Calculations on Ta7Cr (space group Pmmm) with r2SCAN meta-GGA yield a volume per atom of 17.3 Å^3/atom. With PET-MAD-S 1.6 (machine-learned potential), we obtain for Hf5Al2N3 (space group R-3m) (-0.5% uniaxial strain along [11-20]) a volume per atom of 14.8 Å^3/atom. Calculations on Ba2HfTaO6 (space group P4/mmm) (+2% biaxial strain in the (110) plane) with DFT (PBEsol) yield a volume per atom of 14.3 Å^3/atom. With DFT (PBEsol), we obtain for Zn5Se4Te (space group P3m1) a volume per atom of 23.5 Å^3/atom.